Computed values

1. Nb2TiSnS4Se4 (C2/m): r2SCAN (remark: doubtful: it includes the strain energy of another functional's geometry) formation energy from the elements -0.96 eV/atom